DFT results

Compound & Space group & Case & Method & Remark & Valence band maximum below the vacuum level [eV] \\
\hline
BaTiO3 & C2/c & (001) surface, 11.9 Å film & r2SCAN meta-GGA & - & 5.76 \\
TeAsI & P21/m & sheet, 4 layers & rMS-RPBEl & - & 5.28 \\
Hg$_{4}$MgSe$_{5}$ & #119 & (100) slab, film 6.5 angstroms in thickness & AM05 & - & 5.12 \\
Hg$_{2}$S$_{5}$Zn$_{3}$ & #44 & (100) slab, film 3.9 angstroms in thickness & HSE06 hybrid DFT & - & 6.55 \\
WMo4S4Se6 & - & sheet & optB86b-vdW & doubtful & 5.79 \\
InS (indium monosulfide) & - & substitutional Sn impurity at the In site in a sheet, substituted fraction x = 1/18 & HSE12s & - & 4.62 \\
Br$_{6}$CsMnSc & #149 & (11$\bar{2}$0) slab, film 10.2 angstroms in thickness & HSE06 hybrid DFT & - & 6.96 \\
Cu2HfSe2Te & C2/m & (110) surface, 11.5 Å film & r²SCAN+rVV10 & - & 5.49 \\
CGe$_{2}$Si$_{2}$ & #8 & (010) slab, film 7.2 angstroms in thickness & r²SCAN+rVV10 & - & 5.05 \\
RbSnCl3 & Amm2 & (010) surface, 15.2 Å film & HSE06 hybrid DFT & doubtful: the cells may differ in a second way, such as a distortion that only some of them made, so their differences needn't come from the stated change & 5.61 \\
F$_{8}$MgO$_{2}$V$_{2}$ & - & neutral vanadium vacancy in a sheet, 26-atom simulation cell & r²SCAN+D3(BJ)-ATM & doubtful & 9.67 \\
La$_{2}$MgO$_{6}$Pt & #14 & (010) slab, film 5.6 angstroms in thickness & r2SCAN meta-GGA & - & 5.34 \\
CsHSe & R3m & (11-20) surface, 14.0 Å film & sX-LDA & - & 5.02 \\
CaGeO$_{6}$Se & #149 & (11$\bar{2}$0) slab, film 9.8 angstroms in thickness & r²SCAN+D3(BJ) & - & 7.51 \\
Br$_{6}$CdCsSc & #149 & (11$\bar{2}$0) slab, film 10.5 angstroms in thickness & HSE06 hybrid DFT & - & 7.62 \\
AgCuIn$_{2}$S$_{4}$ & #121 & (100) slab, film 8.5 angstroms in thickness & r2SCAN meta-GGA & - & 5.99 \\
Ba$_{2}$HfS$_{2}$Se$_{2}$ & #139 & (100) slab, film 9.8 angstroms in thickness & DFT (PBEsol) & - & 4.57 \\
Na2ZnPH & P21/m & (100) surface, 12.0 Å film & DFT-LDA & - & 2.17 \\
Ra$_{2}$Si & #225 & (110) slab, film 11.4 angstroms in thickness & HSE06 hybrid DFT & - & 2.48 \\
Cl$_{2}$CuK & - & (11$\bar{2}$0) thin film, ~10 Å thick, indexed on the ordered crystal's axes & HISS & - & 7.09 \\
Cd$_{2}$CuO$_{8}$P$_{2}$ & #2 & (001) slab, film 19.5 angstroms in thickness & r²SCAN+D3(BJ)-ATM & - & 6.56 \\
BaAuSbSe3 & P21/m & (010) surface, 4.1 Å film & r²SCAN+SOC & - & 4.95 \\
BiOsSe & #14 & (010) slab, film 12.8 angstroms in thickness & optPBE-vdW & - & 4.74 \\
Cu$_{2}$S$_{4}$Tl$_{2}$Zr & #12 & (010) slab, film 5.6 angstroms in thickness & DFT (PBEsol) & - & 4.69 \\